With r²SCAN, we obtain for F diffusion along the Σ7 (321)[-111] symmetric tilt grain boundary in bcc W (remark: this method missed its lab check) a migration activation energy Em of the F interstitial along [-111] of 0.41 eV and a migration activation energy Em of the F interstitial along [1-45] of 3.25 eV.